Computed values

Calculations on the aqueous cleavage of the Si-H bond of Si(GeH3)(OH)2-H (a cluster model of SiGe) by F⁻ (3 further explicit waters, etchant at 1 mol/L, associative path) with ωB97M-V/SMD//B3LYP-D4 (remark: this method missed its lab check) yield an electronic energy of the product complex relative to the separated reactants of -106.3 kJ/mol.

With ωB97M-V/SMD//B3LYP-D4, we obtain for the aqueous cleavage of the Si-Si bond of SiH-Si at a corner of a ten-atom cage cut from silicon and capped with H, as on a (111) face (a cluster model of silicon) by water (neat H₂O, associative path, 3 added explicit H₂O) (remark: this method missed its lab check) an electronic energy of the product complex relative to the separated reactants of -61.5 kJ/mol.